Calculated properties

We ran r²SCAN+rVV10 on amorphous ZnO-In2O3-Ga2O3-MgO (10.6 mol% MgO, 10 mol% In2O3 and 7.6 mol% Ga2O3, balance ZnO) (remark: a learned potential made the glass) and found that its density is 5.602 g/cm³, its Young's modulus is 103.425 GPa, its mean coordination of the cations is 4.486, its mean bond length is 2.014 Å and its formation energy is -1.765 eV/atom. We ran r²SCAN+rVV10 on amorphous HfO2-ZrO2-Y2O3-SiO2 (28.4 mol% ZrO2, 9.5 mol% SiO2 and 5.3 mol% Y2O3, balance HfO2) (remark: a learned potential made the glass) and found that its density is 7.35 g/cm³. When amorphous SnO2-Ga2O3-ZnO (27.9 mol% ZnO and 21.2 mol% Ga2O3, balance SnO2) is calculated with r²SCAN+rVV10 (remark: a learned potential made the glass), the density is 5.996 g/cm³, the Young's modulus is 116.562 GPa, the mean coordination of the cations is 5.077, the mean bond length is 1.995 Å and the formation energy is -1.810 eV/atom. We ran a learned potential on amorphous Al2O3-Ta2O5-SiO2-Sc2O3 (23 mol% SiO2, 12.4 mol% Ta2O5 and 6.2 mol% Sc2O3, balance Al2O3) and found that its density is 3.789 g/cm³, its number density is 79.922 atoms/nm³ and its mean coordination of the cations is 4.639. We ran r²SCAN+rVV10 on glassy Si-Ti-O (cation ratio Si:Ti = 93:7) (remark: a learned potential made the glass; the cells have voids) and found that its density is 2.23 g/cm³. We ran r²SCAN+rVV10 on amorphous Al0.78Mg0.22O1.39 (remark: a learned potential made the glass) and found that its density is 3.069 g/cm³, its Young's modulus is 144.764 GPa, its mean coordination of the cations is 4.528, its mean bond length is 1.853 Å and its formation energy is -3.178 eV/atom. When amorphous LaOxNy (N/(N+O) = 0.21) is calculated with r²SCAN+rVV10 (remark: a learned potential made the glass), the density is 6.03 g/cm³. When amorphous P9Te65Se26 is calculated with r²SCAN+rVV10 (remark: a learned potential made the glass), the density is 5.195 g/cm³, the Young's modulus is 18.164 GPa, the mean coordination is 2.243, the mean bond length is 2.657 Å and the formation energy is 0.100 eV/atom.